First-principles data

| Crystal | System | Method | Adsorption energy of O by r2SCAN [eV] | Adsorption energy of OOH by r2SCAN [eV] | Adsorption energy of O less that of OOH by r2SCAN [eV] |
|---|---|---|---|---|---|
| (0001) 1T-CoTe2 surface | slab: large | r2SCAN | 1.94 | 4.23 | -2.29 |